Simulation summary

hexagonal TbPdIn (P-62m, hexagonal); r²SCAN+rVV10; elongation of the Wulff shape: 1; flatness of the equilibrium crystal habit: 1.069; Wulff area fraction of the main facet family: 46 %; area-averaged γ of the equilibrium crystal shape (ECS): 1.42 J m-2; nanoparticle formation energy (size 5 nm): -0.687 eV/atom; sphericity Ψ of the equilibrium particle shape: 0.96
monoclinic RbC<sub>4</sub>O<sub>3</sub>N<sub>2</sub>H<sub>4</sub>Cl (P2<sub>1</sub>/c, monoclinic); r²SCAN; elongation of the Wulff shape: 1.089; flatness of the equilibrium crystal habit: 1.72; Wulff area fraction of the main facet family: 30 %; area-averaged γ of the equilibrium crystal shape (ECS): 0.15 J m-2; nanoparticle formation energy (size 5 nm): -0.782 eV/atom; sphericity Ψ of the equilibrium particle shape: 0.86
tetragonal Ti<sub>3</sub>Si (P4<sub>2</sub>/n, tetragonal); r²SCAN; elongation of the Wulff shape: 1; flatness of the equilibrium crystal habit: 1.01; Wulff area fraction of the main facet family: 27 %; area-averaged γ of the equilibrium crystal shape (ECS): 2.073 J m-2; nanoparticle formation energy (size 5 nm): -0.263 eV/atom; sphericity Ψ of the equilibrium particle shape: 0.96
orthorhombic Ta<sub>3</sub>Al (Cmcm, orthorhombic); r²SCAN; elongation of the Wulff shape: 1.07; flatness of the equilibrium crystal habit: 1.009; Wulff area fraction of the main facet family: 30 %; area-averaged γ of the equilibrium crystal shape (ECS): 2.51 J m-2; nanoparticle formation energy (size 5 nm): 0.151 eV/atom; sphericity Ψ of the equilibrium particle shape: 0.95